crystal	functional	result
TiN (B1) structure at a richness in nitrogen of 0.7	VASP (PBEsol)	share of {100} facets 100 %; mean work function 3.11 eV; mean surface stress 4.50 N/m
ZrN (B1) structure at a richness in nitrogen of 0.2	PBE surface energies in the Wulff construction	share of {100} facets 100 %